Simulation summary

Q: What does HSE06 give for NaGa3SnP4 (P3m1)?
A: The atomic volume is 22.0 Å^3/atom.

Task: estimate the r2SCAN+rVV10 result for TaRuOsIn (F-43m).
Answer: ρ 15.35 g/cc, E_hull (compound itself excluded from the hull) 33 meV per atom and cohesive energy 6.87 eV/atom

Q: What does r2SCAN+rVV10 give for the (010) surface of PtGeS (Pca21)?
A: The ionisation energy is 5.87 eV.

Task: estimate the r2SCAN+rVV10 result for RbTl2LaSeS2 (P21/m).
Answer: net spin moment 0.00 Bohr magnetons per atom

Q: What does r2SCAN give for YPd5Zn2 (I4/mmm)?
A: The ρ is 9.96 g/cc, the E_hull (compound itself excluded from the hull) is 8 meV per atom, the cohesive energy is 4.17 eV/atom and the density of states at the Fermi level is 0.31 per eV per atom.

Q: What does Meep, on r2SCAN give for La2Sc2O5 (Imma)?
A: The photomask dense-line image contrast is 100 % and the best focus (BF) difference between two pitches on the photomask is 11.8 nm.

Q: What does PBEsol give for TiMoSi4 (P4/mmm)?
A: The net spin moment is 0.00 Bohr magnetons per atom.

Task: estimate the G0W0 from r2SCAN, with spin-orbit coupling where it matters, averaged at 300 K, over all directions result for Ca2HfSnN4 (R-3m) (start: r²SCAN, carriers: electrons).
Answer: ⟨m_e*⟩ (G₀W₀) 0.49 m₀